crystal, space group, case, functional, remark, result
Nb2CO, P-6m2, "neutral O interstitial, 36-atom cell, from the pure elements", MACE-MPA-0 (machine-learned potential), -, formation energy E_f -1.52 eV
tetragonal KH2N (100), #138, 7.4 Å thin film, PBEsol+D3, doubtful: it includes the strain energy of another functional's geometry, γ_surf 0.32 J m⁻²
IrGa3, P42/mnm, -, DFT (PBEsol), -, density of electronic states g(E) within roughly 0.4 eV on either side of the Fermi level 0.204 states/eV per atom
InGaN2, Cm, "Ge substituting for Ga (site 2 of 3), 1 in 9", DFT (PBE), doubtful: it includes the strain energy of another functional's geometry, energy of substitution 1.18 eV
orthorhombic TaW2Mo (010), #35, 4.5 Å thin film, DFT-LDA, -, calculated electronic band gap 0.00 eV
orthorhombic BaSrSi4, #20, -, DFT (PBE), -, formation energy from the elements -0.37 eV atom⁻¹
Sn2S3Se, P3m1, "N substituting for S (site 6 of 6), 1 in 18", PBE+D3(BJ), doubtful, total magnetic moment per cell 0.992 μB
rhombohedral Li2TaNbO6 (11-20), #148, 7.7 Å thin film, PBE0@PBE, -, CBM depth below vacuum 3.09 eV
Ac, Fm-3m, -, r2SCAN+D3(BJ)-ATM, -, mean atomic volume 43.1 Å^3/atom
chalcopyrite MgSiN2, I-42d, "(110) surface, 14.7 Å film", HSE06@PBE, -, IP 6.24 eV
hexagonal ScGa3C3 (11-20), #187, 8.6 Å thin film, r2SCAN+D3(BJ), doubtful: it includes the strain energy of another functional's geometry, γ_surf 0.01 J m⁻²
trigonal HgZn2S2Se, #156, "Te_Se (next to 4 Hg), on 1 of 6 sublattice sites", DFT (r2SCAN), -, calculated E_gap (HOMO-LUMO) 0.066 eV
monoclinic Mg5Zn2O7, #12, "neutral V_O (next to 4 Mg and 2 Zn), 42-atom supercell", DFT (PBE), -, average outward displacement of the defect's nearest neighbors -0.047 Å; largest displacement magnitude among host-lattice atoms 0.348 Å
monoclinic ZrSnS4, #10, "nanosheet, number of layers: 1", DFT-LDA, -, formation energy from the elements -1.05 eV atom⁻¹
AgCu, R-3m, "(11-20) surface, 8.3 Å film", DFT (PBEsol), -, density of electronic states g(E) within roughly 0.2 eV on either side of the Fermi level 0.339 states/eV per atom
GaAlNAs, R3m, "(11-20) surface, 7.1 Å film", DFT (PBE), -, average nearest-neighbour interatomic distance 2.039 Å; slab thickness between the outermost nuclei 6.715 Å; minimum interatomic distance 1.854 Å